{"compound": "ScSe2", "space_group": "C2/m", "system": "electrons in the conduction band", "method": "HSE06 + spin-orbit coupling", "thermoelectric power at room temperature and a carrier density of 1e+18 cm⁻³ [uV/K]": -469, "thermoelectric power at room temperature and a carrier density of 1e+19 cm⁻³ [uV/K]": -275, "thermoelectric power at room temperature and a carrier density of 1e+20 cm⁻³ [uV/K]": -108, "thermoelectric power at room temperature and a carrier density of 1e+21 cm⁻³ [uV/K]": -32}
{"compound": "CsGdTe4", "space_group": "P4/nbm", "system": "at 300 K", "method": "r2SCAN+rVV10", "lattice thermal conductivity κ_L of an individual 100 nm crystallite along the a axis [W m⁻¹ K⁻¹]": 1.0, "single-grain lattice thermal conductivity κ_l (b axis, 100 nm grain) [W m⁻¹ K⁻¹]": 1.0, "lattice thermal conductivity along the c axis within a single 100 nm grain [W m⁻¹ K⁻¹]": 0.44}